MoSi2 (C11b), (114)[1-10] symmetric tilt GB, Sb on Si site, solute swapped for a Si atom 0.7 Å from the plane of the boundary, one per 0.81 nm² of boundary area by r²SCAN (remark: not checked against measurements) -> segregation energy from a substitutional site in bulk MoSi2 (negative if bound) 0.05 eV
P substituting for Si at the coincidence interface of tetragonal MoSi2(110) with O-terminated α-quartz SiO2(0001), one solute atom per 1.59 nm², matched at 9:7 surface cells, rotated by 19°, SiO2 strained by 4.4% and 4% by RPBE (remark: not checked against measurements; an idealized interface, with no sites tried inside the SiO2; the partner has distorted) -> segregation energy from a substitutional site in bulk MoSi2 (negative if bound) (most stable site) -0.61 eV
B in place of Si at the coincidence heterointerface of tetragonal MoSi2(110) and pure Ti(0001), on the Si site 1.4 Å from the interface, 1 solute atom per 0.71 nm², 4:9 surface cell match, 0.1° rotation, Ti strained by 2.8% and 2.5% by r²SCAN (remark: not checked against measurements; an idealized interface, with no sites tried inside the Ti; a lower structure may exist; a lower, rearranged form isn't counted) -> segregation energy from a substitutional site in bulk MoSi2 (negative if bound) -0.94 eV
Al substituting for Si at the coincidence interface of tetragonal MoSi2(110) with β-Si3N4(0001), substituting for Si 1.0 Å from the interface plane, one solute atom per 0.53 nm², matched at 3:1 surface cells, rotated by 29.9°, Si3N4 strained by 3.1% and 2.8% by r²SCAN (remark: not checked against measurements; an idealized interface, with no sites tried inside the Si3N4) -> segregation energy from a substitutional site in bulk MoSi2 (negative if bound) 0.00 eV
Ta substituting for Si at the coincidence interface of tetragonal MoSi2(110) with Ti-terminated TiN(111), one solute atom per 0.71 nm², matched at 4:9 surface cells, rotated by 0.1°, TiN strained by 0.9% and 0.6% by PBEsol (remark: not checked against measurements; an idealized interface, with no sites tried inside the TiN) -> segregation energy from a substitutional site in bulk MoSi2 (negative if bound) (most stable site) -1.17 eV
B in place of Si at the coincidence heterointerface of tetragonal MoSi2(110) and pure Ru(0001), on the Si site 0.3 Å from the interface, 1 solute atom per 1.24 nm², 7:19 surface cell match, 4.2° rotation, Ru strained by 1.6% and 1.3% by r²SCAN (remark: not checked against measurements; an idealized interface, with no sites tried inside the Ru; the solute relaxes over 1 Å off that site) -> segregation energy from a substitutional site in bulk MoSi2 (negative if bound) -0.38 eV
Si substituting for Mo at the coincidence interface of tetragonal MoSi2(110) with Si-terminated 3C-SiC(111), replacing the most compressed Mo, coverage one antisite atom per 0.71 nm², 4:9 matching of surface cells, rotation 0.1°, SiC strain -2% and -2.3% by r²SCAN (remark: not checked against measurements; an idealized interface, with no sites tried inside the SiC) -> segregation energy from a substitutional site in bulk MoSi2 (negative if bound) -1.34 eV
Ru-for-Si substitution at the CSL interface of tetragonal MoSi2(110) and WC-type TaN(0001) (Ta-terminated), A = 0.71 nm² per solute, coincidence lattice of 4:9 surface meshes, azimuthal rotation 0.1°, TaN strained by 2.8% and 2.5% by RPBE (remark: not checked against measurements; an idealized interface, with no sites tried inside the TaN) -> segregation energy from a substitutional site in bulk MoSi2 (negative if bound) (most stable site) -2.98 eV